First-principles data

With PW6B95-D3(BJ)//ωB97X-D3(BJ), we obtain for gaseous Co(EtCp)2 an energy of the quartet relative to the doublet of 22.4 kJ/mol.